Relaxed structures from a DFT study of randomly placed Mo atoms on Al sites in Al (Fm-3m); 5.8 per 100 lattice sites

They can include metastable forms, forms that only their symmetry keeps from distorting, and reference structures, such as a clean host or a free molecule. Many lattices were held, and may come from another functional. Learned potentials proposed many of the starting structures, and made any amorphous part.

A periodic cell (196 Al and 12 Mo atoms), relaxed in PBEsol with the lattice free:
208
Lattice="4.0138 -10.0115 9.97 3.9739 -7.9858 -11.9247 14.0099 6.0111 0.0194" pbc="T T T"
Al 4.03 -7.948 -11.906
Al 17.979 -3.968 -9.957
Al 15.946 -1.976 -9.958
Al 6.044 -7.966 -9.914
Al 8.033 -5.995 -9.866
Al 11.923 -5.929 -9.862
Al 13.981 -3.947 -9.9
Al 9.845 -3.812 -9.781
Al 5.962 -9.973 -7.96
Al 15.982 0.011 -7.986
Al 10.014 -10.005 -7.865
Al 8.046 -8.063 -7.862
Al 3.973 -7.979 -7.897
Al 6.035 -5.991 -7.912
Al 9.929 -6 -7.875
Al 13.978 -5.973 -7.892
Al 17.997 -5.955 -7.943
Mo 7.933 -4.106 -7.93
Al 16.004 -3.954 -7.927
Al 11.978 -3.906 -7.889
Al 14.049 -1.924 -7.855
Al 11.951 -7.976 -7.831
Al 9.925 -3.888 -6.072
Al 8.056 -2.02 -6.133
Al 9.958 -12.021 -6.001
Al 11.999 -10.085 -6.009
Al 14.032 -7.991 -5.961
Al 8.055 -6.039 -5.977
Al 11.894 -5.957 -5.961
Al 6.064 -3.976 -5.983
Al 5.956 -11.938 -5.904
Al 7.996 -9.974 -5.911
Al 5.972 -8.01 -5.904
Mo 10.031 -8.023 -5.912
Al 18.022 -7.963 -5.912
Al 3.993 -5.973 -5.89
Al 16.019 -5.968 -5.929
Al 18.001 -3.959 -5.863
Al 13.979 -3.909 -5.906
Al 11.959 -1.943 -5.922
Al 14.017 0.03 -5.871
Al 15.997 1.945 -5.884
Al 16.013 -1.917 -5.838
Al 10.04 -13.94 -3.988
Al 12.038 -11.952 -4.009
Al 7.946 -11.947 -3.982
Mo 5.983 -9.996 -3.961
Al 10.085 -10.003 -4.022
Al 14.013 -9.988 -3.959
Al 8.032 -8.089 -4.019
Al 4.007 -7.975 -3.955
Al 11.996 -7.996 -4.039
Al 15.997 -8.025 -3.966
Al 6.116 -5.956 -4.001
Al 9.976 -6.032 -4.001
Al 13.963 -6.029 -3.979
Al 8.036 -3.955 -3.97
Al 6.05 -2.047 -3.968
Al 8.003 -0.086 -3.956
Al 16.012 -11.97 -3.905
Al 17.975 -10.046 -3.875
Al 19.977 -8.057 -3.881
Al 18.028 -5.967 -3.916
Al 3.987 -4.012 -3.937
Al 11.935 -3.963 -3.948
Al 15.95 -4.02 -3.941
Al 9.92 -2.016 -3.9
Al 14.036 -1.923 -3.892
Al 11.891 -0.029 -3.905
Mo 16.026 0.045 -3.865
Al 14.013 1.976 -3.901
Al 5.99 -8.025 -2.054
Al 8.006 -13.966 -1.963
Al 12.009 -13.898 -1.952
Al 5.959 -11.968 -2
Al 9.992 -11.958 -1.964
Al 7.964 -10.011 -2.01
Al 12.022 -9.935 -1.952
Al 8.032 -6.095 -2.012
Al 4.029 -6.011 -1.997
Al 11.993 -6.037 -1.97
Al 1.988 -4.006 -1.973
Al 6.032 -4.023 -2.009
Al 9.954 -3.962 -1.977
Al 14.002 -3.99 -1.96
Al 18.002 -3.971 -1.988
Al 3.949 -1.998 -1.996
Mo 7.934 -2.044 -1.968
Al 16.04 -1.951 -1.964
Al 6.049 -0.044 -2.009
Al 10.064 -15.926 -1.942
Al 15.95 -13.922 -1.895
Al 13.943 -11.953 -1.889
Mo 17.964 -12.046 -1.936
Al 16.023 -10.032 -1.876
Al 19.922 -10.048 -1.918
Al 10.009 -8.042 -1.948
Al 14.037 -8.017 -1.879
Al 17.947 -7.97 -1.926
Al 15.99 -6.039 -1.937
Al 12.04 -1.953 -1.948
Al 9.901 -0.078 -1.937
Al 14.037 0.025 -1.939
Al 11.98 1.971 -1.893
Al 14.001 4.012 -1.933
Mo 11.949 -11.882 -0.11
Al 7.988 -3.987 -0.067
Al 8.012 -15.992 0.026
Al 10.117 -13.953 0.041
Al 7.958 -12.013 0.028
Al 10.024 -10.025 0.041
Al 17.95 -10.007 0.004
Al 7.986 -8.051 0.022
Mo 15.989 -7.998 0.037
Al 19.995 -8.017 0.004
Al 4.004 -7.949 -0.016
Al 6.091 -5.989 -0.009
Al 9.95 -5.968 0.009
Al 14.028 -6.021 0.03
Al 17.952 -6.035 0.024
Al 3.979 -4.01 -0.047
Al 15.993 -3.987 0.011
Al 11.984 -3.948 -0.019
Al 6.032 -2.034 -0.032
Al 9.895 -2.039 -0.002
Al 2.006 -1.933 0.004
Al 14.048 -1.91 0
Al 7.957 -0.059 -0.021
Al 11.892 -0.053 0.048
Al 4.051 0.005 -0.022
Mo 16.06 0.046 -0.019
Al 5.997 2.038 0.011
Al 9.913 1.961 0.043
Al 14.044 1.965 0.017
Al 11.956 4.034 0.036
Al 16.058 -12.029 0.109
Al 5.971 -10.002 0.054
Al 14.054 -10.047 0.085
Al 11.956 -7.944 0.086
Al 10.101 -12.069 1.927
Al 12.085 -10.061 1.916
Al 4 -5.969 1.933
Al 1.99 -4.037 1.937
Al 7.966 -14.032 2.015
Al 5.949 -12.048 2.025
Al 8.019 -10.062 2.026
Al 15.979 -9.968 1.992
Al 6.018 -7.977 2.019
Al 9.995 -7.971 2.04
Al 14.011 -7.971 1.981
Al 17.956 -8.03 2.005
Al 16.011 -6.058 2.005
Al 11.96 -5.919 2.017
Al 6.027 -4.007 1.979
Al 9.895 -3.977 2.006
Al 14.034 -3.964 1.954
Al 17.962 -3.983 1.991
Al 4.016 -2.039 1.981
Al 11.962 -2.018 2.029
Al 16.019 -1.904 1.952
Al 9.916 -0.054 2.046
Al 6.032 -0.031 2.004
Al 14.036 0.022 1.966
Al 11.986 1.984 1.96
Mo 14.144 -11.907 2.054
Al 8.011 -5.976 2.055
Al 7.96 -2.02 2.107
Mo 7.878 -4.016 3.931
Al 8.017 -12.068 4.012
Al 10.1 -10.078 3.951
Al 5.994 -10.011 3.979
Al 13.975 -10.031 3.983
Al 3.985 -7.983 3.97
Al 8.053 -8.046 4.024
Al 12.01 -7.99 4.003
Al 18.005 -6.058 4.035
Al 6.029 -5.976 3.981
Al 14.023 -5.983 3.993
Al 3.931 -4.006 3.992
Al 12.022 -3.984 4.024
Al 16.037 -3.999 3.97
Al 14.038 -1.987 3.978
Al 12.017 0.001 4.007
Al 15.987 0.015 4.046
Al 15.969 -8.049 4.117
Al 9.961 -5.843 4.061
Al 9.944 -2.136 4.064
Al 8.069 -5.86 5.925
Al 6.006 -11.965 5.981
Al 8.06 -10.038 5.977
Al 6.044 -7.964 5.955
Al 10.052 -8.028 5.976
Al 3.975 -6.005 6.013
Al 11.988 -5.94 6.008
Al 14.07 -4.012 5.959
Al 18.033 -3.982 6.019
Al 12.023 -2.036 5.986
Al 16.018 -2.037 6.029
Al 13.961 -8.027 6.067
Al 16.009 -6.014 6.057
Mo 10.132 -3.969 6.074
Al 8.051 -7.962 7.927
Al 6.038 -9.953 7.984
Al 4.029 -8.008 8.01
Al 11.972 -7.935 8.013
Al 13.99 -5.959 8.031
Al 10.012 -5.915 7.972
Al 15.987 -4.017 8.058

A periodic cell (196 Al and 12 Mo atoms), relaxed in PBEsol with the lattice free:
208
Lattice="4.0281 -7.9623 -11.9813 -11.9386 4.0397 -7.9779 7.9516 11.9753 -4.0498" pbc="T T T"
Al -2.134 4.067 -21.963
Al -0.045 5.961 -21.935
Al -5.956 -1.943 -20.139
Al -3.986 0.056 -19.959
Mo -4.203 4.12 -19.963
Al -2.106 2.219 -19.915
Al -0.031 4.023 -19.907
Al -2.068 5.891 -19.887
Al 1.954 6.022 -19.934
Al -0.046 8.026 -19.944
Al -7.906 -1.977 -18.067
Al -6.028 -3.968 -17.974
Al -4 -1.971 -17.984
Al -1.997 0.015 -17.98
Al -6.034 0.065 -17.993
Al 4.06 2.045 -17.956
Al -0.064 2.082 -17.973
Al -4.01 2.171 -18.011
Al 6.142 3.884 -18.039
Al 2.062 4.005 -17.977
Al -3.981 5.941 -17.963
Al -0.062 5.943 -17.996
Al 4.043 6.034 -18.026
Al -1.987 8.1 -18.03
Al 1.933 8.085 -18.02
Mo 0.01 10.069 -17.989
Al -1.926 11.992 -18.019
Al 2.02 0.01 -17.925
Mo -1.964 4.017 -17.858
Al 8.013 3.874 -16.114
Al 1.97 6.019 -16.065
Al 6.031 6.071 -16.058
Al -0.015 8.039 -16.096
Al 3.981 8.073 -16.085
Al 1.941 10.05 -16.056
Mo 0.011 -4.003 -15.966
Al -1.921 -2.009 -16.003
Al -3.989 0.061 -16.002
Al 0.005 0.072 -16.032
Al 4.146 0.076 -16.048
Al 2.001 2.032 -16.005
Al -5.998 2.123 -15.972
Al -2.017 2.063 -16.014
Mo 5.992 2.121 -16.005
Al -0.009 4.009 -15.996
Al 4.093 4.011 -16.037
Al -1.974 6.017 -16.033
Al -3.961 8.036 -16.035
Al -1.919 10.022 -16.028
Al -4.033 -3.916 -15.94
Al 2.047 -2.05 -15.929
Al -6.049 -1.934 -15.933
Al -7.952 0.068 -15.927
Al -3.927 4.048 -15.944
Al -5.995 6.022 -15.922
Al 6.03 0.159 -14.066
Al 4.093 1.997 -14.057
Al 6.031 4.001 -14.062
Al 4.028 6.056 -14.117
Al 1.981 8.007 -14.08
Al -0.008 -5.918 -14.004
Al 2.043 -4.05 -14.044
Al -1.921 -3.928 -14.032
Al 0.088 -1.999 -14.043
Al -3.929 -1.934 -14.01
Al 4.171 -1.949 -14.033
Al -1.953 0.018 -14.034
Al 2.119 0.022 -14.031
Al -6.008 0.067 -13.96
Al 0.022 2.028 -13.979
Al 7.925 2.022 -13.973
Al -3.949 2.055 -13.957
Al -8.005 2.166 -13.991
Al 2.08 3.994 -14.035
Al 9.967 3.965 -14.039
Al -3.952 6.038 -13.963
Al 0.012 5.981 -14.016
Al 7.995 6.016 -14.048
Al -1.949 7.993 -14.023
Al -5.998 8.114 -13.969
Al 6.04 8.074 -14.031
Al -3.901 9.99 -14.011
Al 0.013 9.961 -13.966
Al -1.873 12.022 -14.006
Al 7.883 -1.904 -13.886
Al -1.977 4.036 -13.932
Al -5.951 4.05 -13.916
Al 4.099 -4.099 -12.231
Al 2.036 -6.025 -12.072
Al 2.174 -1.979 -12.118
Al 5.973 -1.989 -12.061
Mo 4.124 0.047 -12.082
Al 2.112 1.968 -12.052
Al 4.043 4.072 -12.085
Al 2.025 6.024 -12.066
Al 6.006 6.059 -12.084
Al 4.017 8.043 -12.1
Al 1.987 10.046 -12.061
Al 0.081 -3.943 -11.965
Al -1.925 -1.958 -12.025
Al -3.986 0.045 -12.001
Al 0.032 0.014 -12.033
Al -7.965 0.092 -11.988
Al -1.957 2.028 -11.972
Al 5.96 2.049 -11.971
Al -9.863 2.08 -11.991
Al -6.052 2.065 -11.957
Al 0.046 4.019 -11.963
Al 7.984 4.028 -11.997
Al -1.981 6.018 -11.961
Al 10.015 6.007 -12.017
Al -6.007 6.081 -11.983
Al 0.013 7.999 -11.989
Al 8.08 8.038 -12.047
Al -3.997 8.08 -11.981
Al -1.95 10.027 -11.982
Al -6.091 10.091 -11.988
Al -3.968 11.996 -12.037
Al 0.013 12.064 -12.009
Al -1.956 13.994 -12.036
Al -8.028 4.038 -11.937
Al -3.978 4.027 -11.936
Al 4.022 -1.925 -10.086
Al 2.113 -0.005 -10.138
Al 4.013 6.025 -10.101
Al 5.989 8.009 -10.085
Al 4.009 10.033 -10.147
Al 2.148 -3.99 -10.048
Al -3.946 -1.927 -10.019
Al 0.141 -1.941 -10.006
Al -1.927 0.043 -10.005
Al 5.914 0.026 -10.028
Al -6.018 0.07 -9.988
Al -3.937 2.017 -10.007
Al 0.134 1.996 -9.999
Al 3.99 1.96 -10.023
Al -6.011 4.007 -9.995
Al -1.918 4.011 -9.961
Al 2.074 4.029 -10.022
Al 5.943 4.003 -10
Al 0.028 6.043 -9.966
Al 7.94 6.026 -10.044
Al -7.944 6.111 -10.01
Al -3.982 6.054 -10.001
Al -1.996 8.047 -9.966
Al 2.05 8.028 -10.042
Al -6.019 8.14 -9.973
Al 0.026 9.995 -9.99
Al -4.041 10.109 -9.961
Al -1.987 12.033 -10.002
Al 1.999 12.014 -10.03
Mo -7.933 2.042 -9.948
Al -9.94 3.969 -9.934
Al -0.045 14.028 -9.929
Al 4.05 7.99 -8.084
Al 6.032 9.945 -8.099
Al -1.9 -1.936 -8.011
Al 2.063 -1.9 -7.981
Al -3.984 0.069 -8.025
Al 0.063 0.066 -7.954
Al -1.941 2.041 -7.966
Al 2.045 1.997 -7.959
Al -6.002 2.055 -8.002
Al -8.006 4.025 -8.026
Al -3.978 4.005 -8.043
Al 0.083 4.031 -7.974
Al -5.982 6.004 -8.001
Al 5.972 5.994 -8.011
Al 2.053 6.08 -7.98
Al 8.048 7.942 -8.033
Al -4.021 8.034 -7.961
Al 2.087 9.946 -8.043
Al -2.02 10.013 -7.969
Al 4.005 11.872 -8.012
Al 0.047 11.956 -7.983
Al 2.012 13.976 -8.024
Al 3.927 0.055 -7.91
Al 3.986 4.058 -7.948
Al -2.004 5.997 -7.942
Al 0.026 8.014 -7.944
Mo 4.174 9.829 -6.17
Mo 4.014 6.129 -6.076
Al 8.027 9.9 -6.062
Al 5.941 11.906 -6.09
Al 0.103 -1.939 -5.991
Al -2.006 0.056 -5.979
Mo 1.925 0.058 -5.971
Al 0.059 2.046 -5.952
Al -3.986 2.062 -5.953
Al -5.991 3.99 -5.968
Al 2.049 4.122 -6.016
Al 6.028 7.928 -6.043
Al 2.062 8.101 -6.016
Al 3.886 1.964 -5.92
Al -1.997 3.987 -5.88
Al -3.994 5.921 -5.931
Al -0.021 5.998 -5.925
Al 3.9 8.093 -4.104
Al 5.969 9.898 -4.07
Al 7.934 11.917 -4.107
Al 0.069 -0.004 -3.977
Al -2.003 1.992 -3.952
Al 3.935 4.085 -4.029
Al 2.07 5.997 -4.014
Al 1.958 1.963 -3.88
Al 0.13 3.938 -3.849
Mo -0.102 1.808 -2.032
Mo 2.134 4.013 -2.021

A periodic cell (196 Al and 12 Mo atoms), relaxed in PBEsol with the lattice free:
208
Lattice="0.0376 7.997 12.0419 0.0244 -11.9701 8.0108 15.9017 0.0006 0.0499" pbc="T T T"
Al 7.976 -0.019 0.071
Al 11.945 0.014 0.109
Al 0.061 -2.02 2.016
Al 4.002 -1.999 2.004
Al 7.913 -2.016 2.029
Mo 11.987 -2.003 2.034
Al 1.98 -0.007 2.012
Al 9.987 -0.041 2.017
Al 5.96 0.072 2.01
Al 13.964 -0.055 2.089
Al 7.956 0.02 3.947
Al 2.023 -5.966 4.033
Al 13.901 -5.967 4.045
Al 3.99 -3.983 3.996
Al 7.982 -4.014 3.984
Al 11.949 -3.947 4.035
Al 5.96 -2.023 4.049
Al 9.988 -2.018 3.973
Al 0.026 -0.121 4.043
Al 3.981 -0.016 4.022
Al 11.94 -0.043 3.974
Al 1.981 2.015 4.036
Al 9.953 2.03 3.955
Al 5.992 2.064 4.003
Al 15.897 -3.971 4.096
Al 1.977 -2.063 4.095
Al 13.913 -2.025 4.073
Al 13.963 2.016 4.063
Al 9.954 -0.004 5.933
Al 5.937 -7.958 5.985
Al 0.025 -5.985 5.971
Al 4 -5.97 6.034
Al 7.936 -5.992 6.045
Al 9.949 -4.01 6.028
Al 7.962 -1.992 6.031
Al 1.962 -0.094 5.983
Al 5.955 -0.009 6.025
Al 13.942 -0.035 6.035
Al 0.031 2.007 6.034
Al 3.96 2.018 6.05
Al 8 1.987 6.007
Al 11.934 2.037 6.041
Al 9.847 -7.976 6.072
Al 2.054 -7.932 6.078
Al 13.936 -7.949 6.095
Al 11.89 -6.017 6.116
Al 1.982 -3.974 6.102
Al 5.986 -4.002 6.085
Al 13.906 -3.952 6.099
Al 4.008 -2.077 6.104
Al 11.878 -2.004 6.099
Mo 15.85 -2.034 6.118
Al 6 3.973 6.096
Al 9.962 3.995 6.099
Al 14.011 3.993 6.106
Mo 7.727 -7.96 7.947
Al 2.039 -9.873 8.045
Al 5.923 -9.923 8.042
Mo 4.073 -7.876 8.033
Al 6.009 -5.947 8.023
Mo 4.021 -4.121 8.041
Al 1.997 -2.025 8.028
Al 5.947 -2.025 8.038
Al 0.103 -0.048 8.019
Al 3.909 0.011 7.981
Al 7.988 0.014 8.001
Al 11.899 0.005 8.023
Al 5.986 1.978 8.046
Al 13.961 -9.937 8.148
Al 9.886 -9.807 8.125
Al 15.9 -7.906 8.08
Al 9.864 -6.138 8.094
Al 1.982 -5.981 8.051
Al 13.944 -5.961 8.109
Al 8.067 -3.955 8.068
Al 11.912 -3.978 8.123
Al 15.87 -3.934 8.088
Al 9.959 -1.938 8.074
Al 13.944 -1.942 8.118
Al 1.968 2.006 8.072
Al 9.958 1.968 8.072
Al 13.985 1.971 8.137
Al 3.958 4.024 8.085
Al 8.002 3.987 8.088
Al 11.971 3.994 8.125
Al 11.947 -7.939 8.161
Al 15.919 4.035 8.247
Al 1.996 -4.092 9.93
Al 3.925 -2.069 9.931
Mo 9.852 0.024 9.936
Al 3.966 -9.888 10.008
Al 7.968 -9.788 9.986
Al 1.926 -7.896 10.005
Al 5.94 -7.945 10.013
Al 7.982 -6.099 9.987
Al 4.004 -6.009 10.029
Mo 15.885 -5.898 9.976
Al 5.977 -4.017 9.985
Al 8.006 -1.976 10.023
Mo 2.123 0.016 10.003
Al 5.936 -0.025 9.975
Al 3.97 1.988 10.001
Al 6.003 3.994 10.038
Al 4.058 6.023 10.045
Al 7.989 6.015 10.043
Al 11.918 6.052 10.036
Al 0.082 -9.956 10.055
Al 11.969 -9.868 10.091
Mo 9.994 -7.957 10.121
Al 14.118 -7.937 10.142
Al 11.917 -6.017 10.085
Al 9.973 -3.971 10.066
Al 13.955 -3.967 10.096
Al 0.125 -1.896 10.058
Al 11.893 -1.832 10.118
Al 13.951 -0.009 10.123
Al 11.907 1.834 10.096
Al 0.078 1.902 10.058
Al 8.034 1.996 10.055
Al 10.011 4.03 10.114
Al 1.977 4.113 10.07
Al 13.937 4.066 10.126
Mo 15.907 6.065 10.144
Al 1.894 -6.041 11.945
Al 0.069 -3.987 11.936
Al 11.933 -7.948 12.041
Al 14.063 -6.062 12.022
Al 6.013 -5.991 12.015
Al 9.962 -6.015 12.02
Al 3.962 -4.036 12.037
Al 8.016 -3.979 12.002
Al 11.95 -4.019 12.006
Al 2.064 -1.995 11.963
Al 5.96 -2.004 11.967
Al 10.04 -1.835 12.004
Al 0.167 0.007 12.004
Al 3.976 -0.016 11.994
Al 7.988 -0.011 11.956
Al 10.054 1.847 12.034
Al 2.047 1.996 11.961
Al 6.007 1.955 11.989
Al 0.042 4.045 11.989
Al 3.996 4.01 11.995
Al 2.002 6.022 12.015
Mo 0.069 -8.083 12.109
Al 4.011 -7.96 12.108
Al 8.041 -7.958 12.058
Al 13.978 -1.954 12.072
Al 13.965 1.97 12.063
Al 8.048 3.994 12.062
Al 11.978 4.076 12.083
Al 6.01 5.974 12.054
Al 10.016 6.018 12.116
Al 13.953 6.045 12.093
Al 3.985 7.97 12.054
Al 15.93 7.979 12.096
Mo 12.09 -0.007 12.173
Al 1.965 -7.945 14.049
Al 8.012 -5.972 14.048
Al 11.997 -6.032 14.042
Al 15.939 -6.043 14.038
Al 1.954 -4.033 14.047
Al 6.015 -3.956 14.03
Al 14.002 -4.042 14.02
Al 0.069 -1.955 14.023
Al 3.983 -2.025 14.039
Al 8.03 -1.954 13.981
Al 12.012 -2.001 14.037
Al 6.009 -0.001 13.98
Al 0.074 1.975 14.002
Al 3.997 2.011 13.981
Al 8.044 1.953 13.987
Al 2.005 4.023 14.045
Al 6.011 3.951 14.005
Al 4.002 -5.981 14.075
Al 10.022 -3.96 14.051
Al 2.054 0.009 14.071
Al 10.065 -0.024 14.052
Al 13.967 -0.008 14.095
Al 12.004 1.944 14.053
Al 10.06 4.019 14.055
Al 13.967 4.039 14.062
Al 4.032 0.023 15.985
Al 7.992 0.017 16.008
Al 6.005 2.005 16.042
Al 10.009 1.985 16.049
Al 6.026 -5.958 16.053
Al 14.045 -5.977 16.122
Al 1.953 -5.949 16.088
Al 9.989 -5.937 16.068
Al 4.004 -3.985 16.1
Al 12.001 -3.988 16.078
Al 8.002 -3.926 16.063
Al 2.046 -1.964 16.114
Al 6.002 -1.965 16.058
Al 13.963 -1.987 16.138
Al 9.986 -1.947 16.084
Al 0.063 0.031 16.058
Al 11.977 -0.006 16.149
Al 15.943 -3.974 16.164
Al 2.024 -3.973 18.083
Al 13.974 -3.979 18.128
Al 6.022 -3.93 18.105
Al 9.981 -3.921 18.119
Al 0.076 -1.914 18.112
Al 4.025 -1.898 18.102
Al 7.962 -1.942 18.137
Al 11.933 -1.906 18.188
